{"formula": "gas-phase reaction TiBr4 + H2S → TiBr3(SH) + HBr", "xc": "ωB97M(2)//PBE0-D3(BJ)", "remark": "not checked against measurements", "reaction enthalpy at 298 K [kJ/mol]": 58.8}
{"formula": "gas-phase reaction Mn(MeCp)(CO)3 + HF → MnF(CO)3 + MeCpH", "xc": "PBE0-D3(BJ)", "remark": "not checked against measurements", "reaction enthalpy at 298 K [kJ/mol]": 183.6, "reaction entropy at 298 K and 1 bar [J/(mol K)]": 57}
{"formula": "gas-phase reaction In(NHMe)3 → InH(NHMe)2 + HN=CH2", "xc": "PBE0-D3(BJ)", "remark": "not checked against measurements", "reaction enthalpy at 298 K [kJ/mol]": 103.4, "reaction entropy at 298 K and 1 bar [J/(mol K)]": 166}
{"formula": "gas-phase reaction B(NEt2)3 → B(NHEt)(NEt2)2 + C2H4", "xc": "r2SCAN-D4//PBE0-D3(BJ)", "remark": "not checked against measurements", "reaction enthalpy at 298 K [kJ/mol]": 76.4}
{"formula": "gas-phase formation of Ga(SiH₃)(CH₃)₂ and SiH₃CH₃ from Ga(CH₃)₃ and Si₂H₆ by silylation", "xc": "CCSD(T)//ωB97X-D3(BJ)", "remark": "not checked against measurements", "reaction enthalpy at 298 K [kJ/mol]": -18.8}
{"formula": "gas-phase oxidative addition of NH₃ to IrCl₃ to form IrH(NH₂)Cl₃", "xc": "ωB97M-V//ωB97X-D3(BJ)", "remark": "this method missed its lab check on transition metals' reaction enthalpies; a ground state's spin is unsure; strong spin-orbit coupling is left out", "reaction enthalpy at 298 K [kJ/mol]": -43.3, "Gibbs energy of reaction at 100 °C and 1 bar [kJ/mol]": 17.8, "Gibbs energy of reaction at 200 °C and 1 bar [kJ/mol]": 33.9, "Gibbs energy of reaction at 300 °C and 1 bar [kJ/mol]": 49.8, "Gibbs energy of reaction at 400 °C and 1 bar [kJ/mol]": 65.4}
{"formula": "gas-phase reaction BiH2(NiPr2) → BiH + HNiPr2", "xc": "r2SCAN-D4//PBE0-D3(BJ)", "remark": "not checked against measurements; spin-orbit coupling is treated only roughly", "reaction enthalpy at 298 K [kJ/mol]": -34.9}
{"formula": "vapor-phase ligand metathesis of GeH₄ with AlCl₃ giving GeH₃Cl and AlHCl₂", "xc": "CCSD(T)//ωB97X-D3(BJ)", "remark": "not checked against measurements", "reaction enthalpy at 298 K [kJ/mol]": 83.6}
{"formula": "gas-phase oxidative addition RhCp + HCl → RhHCpCl", "xc": "PBE0-D3(BJ)//ωB97X-D3(BJ)", "remark": "the same calculation in ωB97M-V missed its lab check on transition metals' reaction enthalpies", "reaction enthalpy at 298 K [kJ/mol]": -185.6}
{"formula": "the gas-phase silylation Nb((CH3)3CN)(N(CH3)2)3 + Si2H6 → Nb((CH3)3CN)(N(CH3)2)2(SiH3) + SiH3N(CH3)2", "xc": "r2SCAN-D4//ωB97X-D3(BJ)", "remark": "not checked against measurements", "reaction enthalpy at 298 K [kJ/mol]": 29.7}
{"formula": "the gas-phase insertion In(CH3)3 + SiF2 → In(SiF2CH3)(CH3)2", "xc": "CCSD(T)//ωB97X-D3(BJ)", "reaction enthalpy at 298 K [kJ/mol]": -174.6}
{"formula": "gas-phase reaction HfI4 + SiCl(OSiH3)3 → HfClI3 + SiI(OSiH3)3", "case": "second reactant: a molecular model of a chloride; surface modeled: silica", "xc": "PW6B95-D3(BJ)//ωB97X-D3(BJ)", "remark": "not checked against measurements", "reaction enthalpy at 298 K [kJ/mol]": 6.4}
{"formula": "the gas-phase reaction TaMe5 + H2O → TaMe4(OH) + CH4", "xc": "PBE0-D3(BJ)", "remark": "not checked against measurements", "reaction enthalpy at 298 K [kJ/mol]": -165.1, "reaction entropy at 298 K and 1 bar [J/(mol K)]": 6}
{"formula": "gas-phase reaction cyclo[C(CH3)CH2CH2CH2CH] → cyclo[C(CH3)CHCH2CH2CH] + H", "xc": "ωB97M-V//PBE0-D3(BJ)", "remark": "not checked against measurements", "reaction enthalpy at 298 K [kJ/mol]": 354.3}
{"formula": "the gas-phase ligand exchange RhCp(CO)2 + AlCl3 → RhCl(CO)2 + AlCpCl2", "xc": "ωB97M-V//ωB97X-D3(BJ)", "remark": "not checked against measurements", "reaction enthalpy at 298 K [kJ/mol]": 149.2, "Gibbs energy of reaction at 100 °C and 1 bar [kJ/mol]": 139.6, "Gibbs energy of reaction at 200 °C and 1 bar [kJ/mol]": 137.1, "Gibbs energy of reaction at 300 °C and 1 bar [kJ/mol]": 134.6, "Gibbs energy of reaction at 400 °C and 1 bar [kJ/mol]": 132.1}
{"formula": "the gas-phase ligand exchange ZrF4 + AlH(CH3)2 → ZrHF3 + Al(CH3)2F", "xc": "ωB97M-V//ωB97X-D3(BJ)", "remark": "not checked against measurements", "reaction enthalpy at 298 K [kJ/mol]": 21.8, "Gibbs energy of reaction at 100 °C and 1 bar [kJ/mol]": 16.7, "Gibbs energy of reaction at 200 °C and 1 bar [kJ/mol]": 15.4, "Gibbs energy of reaction at 300 °C and 1 bar [kJ/mol]": 14.0, "Gibbs energy of reaction at 400 °C and 1 bar [kJ/mol]": 12.7}